compound; case; method; remark; harmonic freq. (intensity-weighted avg.) [cm-1]; harmonic vibrational frequency upon H-to-D isotopic substitution [cm-1]
α-cristobalite SiO2(101) with 4.9 single silanols per nm²; "band of the Si-O stretch of OH bonded to Si (mixed with the bend of OH bonded to Si; motion of the slab's own bonds; 7 modes per cell) at the reacting site before the step O-SiMe3* + WF6 → O-WF5* + SiMe3F (earlier: SiMe3(NMe2) binds at O-H and loses NMe2 as HNMe2), 1.6 nm² cell"; r2SCAN+rVV10; such values missed their lab check in r2SCAN+rVV10; 919; 904